{"formula": "KHgF3", "sg": "R3c", "xc": "HSE06 under pressure (with r2SCAN's cells and pressures)", "dE_g/d ln V of the lowest direct gap (HSE06) [eV]": -1.32}
{"formula": "rhombohedral LiCdAlF6", "sg": "R-3", "xc": "r2SCAN+rVV10", "formation energy from the elements [eV atom⁻¹]": -3.19}